Simulation summary

| formula | system | functional | remark | highest harmonic wavenumber of the defect with the host atoms frozen [1/cm] | Bader partial charge on that nitrogen [e] |
|---|---|---|---|---|---|
| N on O's site in amorphous InGaZnO4 of low density (5.24 g/cm³) | charge -1, as a nitride ion, with N bonded to Zn at 1.94 Å, Zn at 1.96 Å, In at 2.15 Å, In at 2.16 Å | r2SCAN | a learned potential made the glass | 636 | -1.52 |